First-principles data

Cl solute at the (11-22)[1-100] symmetrical tilt grain boundary in hcp Ru, one segregated atom for every 0.95 nm² of boundary / r²SCAN (remark: not checked against measurements; the host has moments that may be an artifact) / free-surface segregation energy from a substitutional site in bulk Ru (negative if bound) (solute left where the cleavage finds it) -5.79 eV
Mn at the coincidence interface of Ru(0001) with N-terminated TiN(111), one solute atom per 1.01 nm², matched at 16:13 surface cells, rotated by 13.9°, TiN strained by 0.3% and 0.3% / r²SCAN (remark: not checked against measurements; an idealized interface, with no sites tried inside the TiN) / free-surface segregation energy from a substitutional site in bulk Ru (negative if bound) (solute on the TiN fracture surface) -1.55 eV